At the r2SCAN+rVV10 level, BaPtTe (space group P63/mmc) shows an arithmetic mean of the phonon frequencies of 91 cm-1, a Debye characteristic temperature from the first moment of the phonon spectrum of 175 K, a maximum phonon gap of 0 cm-1, an energy of zero-point lattice vibrations of 17.0 meV atom⁻¹ and a specific heat capacity at constant volume cV (T = 298 K) of 0.160 J/g·K. According to r²SCAN, Nb3Si2 (space group P4/mbm) has a Nb phonon band center of 181 cm-1 and a Si phonon band center of 353 cm-1. According to r²SCAN, pyrochlore terbium tin oxide has a Tb phonon band center of 123 cm-1, a Sn phonon band center of 223 cm-1 and an O phonon band center of 440 cm-1. According to r²SCAN, Ba2CuTeO6 (space group I4/mmm) has a Ba phonon band center of 112 cm-1, a Cu phonon band center of 184 cm-1, a Te phonon band center of 251 cm-1 and an O phonon band center of 379 cm-1. At the r²SCAN level, double perovskite NaLa2IrO6 shows a Na phonon band center of 260 cm-1, a La phonon band center of 122 cm-1, an Ir phonon band center of 191 cm-1 and an O phonon band center of 396 cm-1. According to r²SCAN, Na5TlF8 (space group I-4) has a Na phonon band center of 194 cm-1, a Tl phonon band center of 118 cm-1 and a F phonon band center of 253 cm-1. According to r2SCAN+rVV10, AgAuSe (space group P21) has an arithmetic mean of the phonon frequencies of 107 cm-1, a Debye characteristic temperature from the first moment of the phonon spectrum of 205 K, a maximum phonon gap of 6 cm-1, an energy of zero-point lattice vibrations of 19.9 meV atom⁻¹ and a specific heat capacity at constant volume cV (T = 298 K) of 0.189 J/g·K. At the r²SCAN level, LiSrC3O3N3 (space group C2/c) shows a Li phonon band center of 413 cm-1, a Sr phonon band center of 122 cm-1, a C phonon band center of 989 cm-1, an O phonon band center of 510 cm-1 and a N phonon band center of 716 cm-1. At the r²SCAN level, Ca4SbAsO (space group I4mm) shows a Ca phonon band center of 177 cm-1, a Sb phonon band center of 103 cm-1, an As phonon band center of 126 cm-1 and an O phonon band center of 347 cm-1. At the r²SCAN level, CoSbS3 (space group Pnma) shows a Co phonon band center of 242 cm-1, a Sb phonon band center of 107 cm-1 and a S phonon band center of 264 cm-1. According to r²SCAN, orthorhombic magnesium germanium nitride has a Mg phonon band center of 335 cm-1, a Ge phonon band center of 281 cm-1 and a N phonon band center of 582 cm-1. According to r²SCAN, Ni19Ge12 (space group C2) has a Ni phonon band center of 185 cm-1 and a Ge phonon band center of 173 cm-1. According to r²SCAN, ScAl(BO3)2 (space group R-3) has a Sc phonon band center of 264 cm-1, an Al phonon band center of 403 cm-1, a B phonon band center of 908 cm-1 and an O phonon band center of 545 cm-1. At the r²SCAN level, alpha-dysprosium sesquisulfide shows a Dy phonon band center of 109 cm-1 and a S phonon band center of 242 cm-1. At the r²SCAN level, BiPt3O8 (space group P63mc) shows a Bi phonon band center of 115 cm-1, a Pt phonon band center of 200 cm-1 and an O phonon band center of 478 cm-1. At the r2SCAN+rVV10 level, 1T-stannic selenide shows a Sn phonon band center of 129 cm-1 and a Se phonon band center of 143 cm-1. At the r²SCAN level, Fe2Co3Ge (space group P-3m1) shows a Fe phonon band center of 230 cm-1, a Co phonon band center of 219 cm-1 and a Ge phonon band center of 189 cm-1. At the r2SCAN+rVV10 level, AgCdGaTe3 (space group Cm) shows an Ag phonon band center of 81 cm-1, a Cd phonon band center of 95 cm-1, a Ga phonon band center of 155 cm-1 and a Te phonon band center of 110 cm-1. At the r²SCAN level, ThWO4(TeO3) (space group P21/c) shows a Th phonon band center of 115 cm-1, a W phonon band center of 196 cm-1, a Te phonon band center of 186 cm-1 and an O phonon band center of 442 cm-1. According to r²SCAN, holmium sesquioxide (space group C2/m) has a Ho phonon band center of 143 cm-1 and an O phonon band center of 411 cm-1. According to r2SCAN+rVV10, C6H8CoO4 (space group C2/c) has a Co phonon band center of 196 cm-1, a H phonon band center of 1658 cm-1, a C phonon band center of 866 cm-1 and an O phonon band center of 521 cm-1. At the r²SCAN level, Sr2YSbO6 (space group R-3) shows a Sr phonon band center of 120 cm-1, an Y phonon band center of 214 cm-1, a Sb phonon band center of 251 cm-1 and an O phonon band center of 397 cm-1. According to r²SCAN, Li3CeSb2 (space group P-3m1) has an arithmetic mean of the phonon frequencies of 195 cm-1, a Debye characteristic temperature from the first moment of the phonon spectrum of 374 K, a maximum phonon gap of 42 cm-1, an energy of zero-point lattice vibrations of 36.2 meV atom⁻¹ and a specific heat capacity at constant volume cV (T = 298 K) of 0.337 J/g·K. According to r2SCAN+rVV10, aluminium monotelluride (space group P63/mmc) has an Al phonon band center of 268 cm-1 and a Te phonon band center of 102 cm-1. At the r2SCAN+rVV10 level, ordered Cd0.8Zn0.2Se (space group R3m) shows a Cd phonon band center of 102 cm-1, a Zn phonon band center of 129 cm-1 and a Se phonon band center of 149 cm-1. According to r²SCAN, Sr4PdTi3O12 (space group P-1) has a Sr phonon band center of 129 cm-1, a Pd phonon band center of 273 cm-1, a Ti phonon band center of 299 cm-1 and an O phonon band center of 396 cm-1. At the r²SCAN level, CaSe2 (space group I4/mcm) shows a Ca phonon band center of 162 cm-1 and a Se phonon band center of 133 cm-1. According to r2SCAN+rVV10, Ag2ZnGeTe4 (space group I-4) has an Ag phonon band center of 81 cm-1, a Zn phonon band center of 137 cm-1, a Ge phonon band center of 177 cm-1 and a Te phonon band center of 111 cm-1. According to r2SCAN+rVV10, WTeSe (space group P-3m1) has a W phonon band center of 154 cm-1, a Te phonon band center of 151 cm-1 and a Se phonon band center of 192 cm-1. According to r2SCAN+rVV10, Y5AgSe8 (space group F-43m) has an Ag phonon band center of 74 cm-1, an Y phonon band center of 143 cm-1 and a Se phonon band center of 136 cm-1. According to r2SCAN+U, MnGe2F6 (space group P21/c) has a Mn phonon band center of 194 cm-1, a Ge phonon band center of 178 cm-1 and a F phonon band center of 262 cm-1. At the r2SCAN+rVV10 level, Mg3Se2S (space group Cc) shows a Mg phonon band center of 255 cm-1, a Se phonon band center of 137 cm-1 and a S phonon band center of 235 cm-1.